Computed values

Cu6Zn7Al4Se16 (P1), (010) surface by DFT (r2SCAN) -> surface energy per unit area 0.45 J/m²
monoclinic InV<sub>2</sub>Cl<sub>6</sub> (P2/m, #10) by r²SCAN+rVV10 -> mean atomic volume 25.6 Å³ per atom